DFT results

With LDA, we obtain for Mg₃Sc₃Zn₂Al [P6̄2m] (remark: doubtful) an electronic DOS in a window of about ±0.2 eV centered on the Fermi energy of 0.739 states/eV per atom. With r2SCAN+D3(BJ)-ATM, we obtain for Ba₂Au₂Zn [Immm] (cell parameters taken from Ba₂Rh₂Zn) an electronic DOS in a window of about ±0.2 eV centered on the Fermi energy of 0.498 states/eV per atom. Calculations on Pt₂CuZn [Fm3̄m] with LDA (VWN) yield an electronic DOS in a window of about ±0.2 eV centered on the Fermi energy of 0.172 states/eV per atom and an average Fermi velocity of 9.906 10⁵ m/s. With r2SCAN, we obtain for Cu₃ZnGa₂ [P4/mmm] an electronic DOS in a window of about ±0.2 eV centered on the Fermi energy of 0.212 states/eV per atom, a Drude plasma energy ħω_p averaged over directions of 7.887 eV, an intraband plasma energy for polarisation parallel to the basal plane of 8.251 eV, an intraband plasma energy for polarisation parallel to the c axis of 7.104 eV, a ρ0λ averaged over transport directions of 10.29 10⁻¹⁶ Ω m² and a product of resistivity and electron mean free path in the ab plane of 9.325 10⁻¹⁶ Ω m². Calculations on Ti2V3Mn [R-3m] with PBEsol yield an electronic DOS in a window of about ±0.2 eV centered on the Fermi energy of 1.284 states/eV per atom, a Hill shear modulus of 50.23 GPa, a VRH-averaged elastic modulus E of 137.9 GPa, a c11 of 241.8 GPa, a c12 of 134.4 GPa and a c13 of 154.7 GPa. Calculations on NiCu₅Sn₂ [Amm2] with PBEsol yield an electronic DOS in a window of about ±0.2 eV centered on the Fermi energy of 0.371 states/eV per atom, a Hill shear modulus of 43.52 GPa, a VRH-averaged elastic modulus E of 118.3 GPa, a VRH Poisson's ratio of 0.359, a longitudinal wave velocity of the polycrystalline aggregate of 4.586 km/s and an isotropic aggregate VS of 2.150 km/s. With r2SCAN, we obtain for 4H-elemental silver [P6₃/mmc] (+1% (0001) biaxial strain) an electronic DOS in a window of about ±0.2 eV centered on the Fermi energy of 0.267 states/eV per atom, an average Fermi velocity of 14.17 10⁵ m/s and an average in-plane stress (σxx + σyy)/2 (tensile > 0) of 1.639 GPa. With HSE06, we obtain for LaAgSi [I4₁md] (-1.2% (001) biaxial strain) an electronic DOS in a window of about ±0.2 eV centered on the Fermi energy of 0.518 states/eV per atom, a ΔE vs. the undeformed cell of 3.294 meV atom⁻¹ and an average in-plane stress (σxx + σyy)/2 (tensile > 0) of -1.922 GPa. With r2SCAN, we obtain for LaCu₂Sn₃ [P6/mmm] (cell parameters taken from LaCu₂Ga₃) an electronic DOS in a window of about ±0.2 eV centered on the Fermi energy of 0.253 states/eV per atom. Calculations on Pd₃Ir₃GeSi₂ [P6̄] with BEEF-vdW yield an electronic DOS in a window of about ±0.2 eV centered on the Fermi energy of 0.666 states/eV per atom. With r2SCAN, we obtain for Ta₂V₃Re [R3̄m] an electronic DOS in a window of about ±0.2 eV centered on the Fermi energy of 0.422 states/eV per atom. Calculations on Hf₂Mo [I4/mmm] with OFR2 yield an electronic DOS in a window of about ±0.2 eV centered on the Fermi energy of 1.357 states/eV per atom and an average Fermi velocity of 3.367 10⁵ m/s.